Computed values

Crystal & Space group & System & Method & Result \\
\hline
PbTi2O6 & P-31m & - & HSE06, on the structure from B3LYP, of the electrons alone, at long wavelengths & HSE06 refractive index 2.438; Δn (HSE06) 0.138 \\
SeTe$_2$Zn$_3$ & Imm2, no. 44 & temperature: 300 & r2SCAN+rVV10 & lattice thermal conductivity along the most conductive direction at 300 K (BTE, r2SCAN) 12.20 W/m·K; directionally averaged lattice thermal conductivity κ$_l$ at 300 K for a monoisotopic composition (Peierls–Boltzmann equation, r2SCAN) 12.30 W/m·K; fractional four-phonon contribution to the inverse lifetime of heat-carrying phonons at 300 K from Boltzmann transport theory at the r2SCAN level 15.3 %; phonon mean-free-path at a normalised accumulated thermal conductivity of 0.5 at 300 K (Peierls–Boltzmann equation, r²SCAN) 149.9 nm; κ$_L$ along a at 300 K (BTE, r2SCAN) 12.20 W/m·K; phonon thermal conductivity along b at 300 K from r²SCAN Boltzmann transport calculations 11.44 W/m·K \\
iron oxide Fe$_{14}$O$_{15}$ & P$\bar{1}$, no. 2 & - & r2SCAN+U & max. atomic moment 3.94 μB; saturation magnetization 0.00 T; energy advantage of parallel spin alignment over the best alternative arrangement -56 meV per magnetic atom \\
B3 AlAs & - & - & r2SCAN & lattice thermal conductivity along the most conductive direction at 300 K (BTE, r2SCAN) 102.26 W/m·K \\
double perovskite Ba$_2$CaO$_6$Te & - & - & HSE06 & calculated band gap 5.22 eV \\
strontium oxide SrO$_3$ & Aea2, no. 41 & - & the Bethe-Salpeter equation (on r2SCAN's bands) & BSE binding energy of the lowest singlet exciton 2.073 eV; singlet–triplet energy gap ΔE$_{ST}$ 1015.3 meV; oscillator strength of the first bright exciton along its strongest polarization direction 0.5 per nm³; total oscillator strength per unit volume of the lowest-energy bright exciton 0.16 per nm³; offset above S$_1$ of the lowest singlet exciton that is not optically dark 6 meV; energy of the first bright exciton relative to the lowest singlet exciton 1649 meV \\
intermetallic MoBe & Cmcm, no. 63 & (0 4 1) facet & r2SCAN & surface formation energy 3.38 J m⁻² \\
Ca3Ga2P4 & C2/c & - & r2SCAN+rVV10 & atomic volume 22.0 Å^3/atom \\
intermetallic BaRhBi & C2/m, no. 12 & - & r2SCAN, with independent particles & thin-film extinction coefficient (k) at λ = 193 nm 1.84; refractive index n of the film at 193 nm 1.52; thickness for OD 3 at 193 nm 59 nm \\
Sc3SbTe2 & Immm & - & the bands' velocities (r2SCAN, with PBEsol's spin-orbit correction) & plasma energy ħω_p (r2SCAN) 4.11 eV \\
CaZrGe2O7 & C2 & - & r2SCAN & magnetization M 0.00 μB per atom \\
sodium tin oxide Na$_4$SnO$_3$ & Cc, no. 9 & (1 1 $\bar{1}$) facet & r2SCAN & surface formation energy 0.49 J m⁻² \\